First-principles data

Compound & Symmetry & Functional & Result \\
\hline
ZrWC₂ & P-6m2 & GGA-PBE & density of states within about 0.2 eV of the Fermi energy 0.637 states/eV per atom; average v_F 3.067 10⁵ m/s \\
Re₃Ni & P6₃/mmc & optB88-vdW & density of states within about 0.2 eV of the Fermi energy 0.426 states/eV per atom \\